Computed values

[PET-OMAD-S (machine-learned potential)] CdLaCuAsP in No. 8: B_0 = 63 GPa
[MACE-MPA-0 (machine-learned potential)] PuBi in No. 225: B_0 = 44 GPa [measured: bulk modulus 61 GPa (NaCl type)]